Pt3Si4 (space group C2/m)
functional: r2SCAN
lightness (L*): 73
a*: 4
b* value: 8
C* value in CIELAB color space: 9

Y-Pt-Zn compound YPtZn2 (space group Cmcm)
functional: r2SCAN
lightness (L*): 80
a*: 1
b* value: 5
C* value in CIELAB color space: 5

Y3P2Se (space group P-3m1)
functional: r2SCAN
lightness (L*): 56
a*: -5
b* value: -5
C* value in CIELAB color space: 7

Ba2NiSn3 (space group Fmmm)
functional: r2SCAN
lightness (L*): 70
a*: -1
b* value: 1
C* value in CIELAB color space: 2

Ba-Rh-Ga compound BaRhGa2 (space group Pmmn)
functional: r2SCAN
lightness (L*): 76
a*: 1
b* value: -4
C* value in CIELAB color space: 4

Ca-Pd-Ag compound Ca4PdAg3 (space group Pmm2)
functional: r2SCAN
lightness (L*): 85
a*: 0.00
b* value: 5
C* value in CIELAB color space: 5

calcium rhodium palladium germanide Ca2RhPd3Ge4 (space group P-4m2)
functional: r2SCAN
lightness (L*): 83
a*: -2
b* value: 12
C* value in CIELAB color space: 13

Mg-Ir-Ga compound MgIrGa (space group I4mm)
functional: r2SCAN
lightness (L*): 74
a*: 2
b* value: 1
C* value in CIELAB color space: 2

AgRuO3 (space group Pmmm)
functional: r2SCAN
lightness (L*): 65
a*: -1
b* value: -3
C* value in CIELAB color space: 3

CoIrGaAl (space group P4mm)
functional: r2SCAN
lightness (L*): 73
a*: 0.00
b* value: 4
C* value in CIELAB color space: 4

Ag2InAl2 (space group P4/mbm)
functional: r2SCAN
lightness (L*): 92
a*: -1
b* value: 0.00
C* value in CIELAB color space: 1

Th5Ge4As (space group I4/m)
functional: r2SCAN
lightness (L*): 70
a*: -1
b* value: -2
C* value in CIELAB color space: 2